oxygen vacancy, low-density amorphous InGaZnO$_{4}$, 4.75 g/cc, structure 6, 168 atoms per cell / r2SCAN (remark: a learned potential made the glass; not checked against measurements) / long-range migration barrier from the lowest-energy site, charge state +2: 1.66 eV
hydrogen interstitial defect in amorphous In-Ga-Zn oxide of metal composition In:Ga:Zn = 1:4:1, structure 4, 174 atoms per cell / DD-PBE0 (remark: a learned potential made the glass; the activation energy is too high, to judge by measurements) / long-range migration barrier from the lowest-energy site, charge state +1: 1.61 eV
hydrogen interstitial defect in amorphous In-Ga-Zn oxide of metal composition In:Ga:Zn = 1:3:2, structure 7, 168 atoms per cell / r2SCAN (remark: a learned potential made the glass; the activation energy is too high, to judge by measurements) / long-range migration barrier from the lowest-energy site, charge state +1: 1.11 eV
an O vacancy in amorphous Ga-Zn oxide (Ga:Zn = 1:5), 150-atom sample no. 7 / HSE06 (remark: a learned potential made the glass; not checked against measurements; corrected for the glass's own relaxation) / long-range migration barrier from the lowest-energy site, charge state +2: 1.42 eV
oxygen vacancy in amorphous In–Ga–Zn–O (In:Ga:Zn = 1:1:2), structure 1, 162 atoms per cell / r2SCAN (remark: a learned potential made the glass; not checked against measurements; corrected for the glass's own relaxation) / long-range migration barrier from the lowest-energy site, charge state +2: 1.31 eV
oxygen vacancy in amorphous In–Ga–Zn–O (In:Ga:Zn = 3:1:2), structure 1, 168 atoms per cell / HSE06 (relaxed in HSE06) (remark: a learned potential made the glass; not checked against measurements; corrected for the glass's own relaxation) / long-range migration barrier from the lowest-energy site, charge state +2: 1.35 eV
an O vacancy in amorphous Ga2O3, 180-atom sample no. 6 / HSE06 (relaxed in HSE06) (remark: a learned potential made the glass; not checked against measurements; corrected for the glass's own relaxation) / long-range migration barrier from the lowest-energy site, charge state +2: 1.78 eV
oxygen vacancy (V_O) in amorphous indium zinc oxide with In:Zn = 1:1, structure 1, 162 atoms per cell / HSE06 (remark: a learned potential made the glass; not checked against measurements; corrected for the glass's own relaxation) / long-range migration barrier from the lowest-energy site, charge state +2: 1.19 eV
hydrogen interstitial defect in a-In-Ga-O, In/Ga = 1/5, structure 4, 180 atoms per cell / HISS (remark: a learned potential made the glass; the activation energy is too high, to judge by measurements) / long-range migration barrier from the lowest-energy site, charge state +1: 1.54 eV
hydrogen interstitial defect in amorphous In-Ga-Zn oxide of metal composition In:Ga:Zn = 4:2:3, structure 1, 168 atoms per cell / HSE06 (remark: a learned potential made the glass; the activation energy is too high, to judge by measurements; the highest saddle's energy is only estimated) / long-range migration barrier from the lowest-energy site, charge state +1: 1.62 eV
oxygen vacancy (V_O) in a-In$_{2}$O$_{3}$, structure 1, 180 atoms per cell / r2SCAN (remark: a learned potential made the glass; not checked against measurements; the highest saddle's energy is only estimated; corrected for the glass's own relaxation; a lower path may be missing) / long-range migration barrier from the lowest-energy site, charge state +2: 0.77 eV
hydrogen interstitial defect in a-Ga-Zn-O, Ga/Zn = 1/2, structure 7, 156 atoms per cell / HISS (remark: a learned potential made the glass; the activation energy is too high, to judge by measurements) / long-range migration barrier from the lowest-energy site, charge state +1: 1.63 eV